DFT results

Within PET-OMat-S (machine-learned potential), Sn8AuNiSb10 (space group #65) (remark: doubtful: the cell and its end members may not have kept one structure) is found to have an enthalpy of mixing ΔH_mix from the I4/mmm end members AuSn4Sb5 and NiSn4Sb5 of -0.733 meV atom⁻¹.